At the DFT-r2SCAN level, interstitial B in zinc-blende SiGe in F-43m (an ordered alloy, in its lowest form at each charge) (remark: not checked against measurements) shows a min eig(Pij), elastic dipole tensor, q = -1, EF − E_VBM = 0 (positive for expansion) of -7.1 eV, a middle of the three eigenvalues of the elastic dipole P, charge state q = -1, Fermi level pinned at the VBM, P > 0 for expansion of -5.2 eV and a P1 in the -1 charge state for EF = Ev (elastic dipole principal values ordered P1 ≥ P2 ≥ P3, positive for dilatation of the crystal) of 16.9 eV.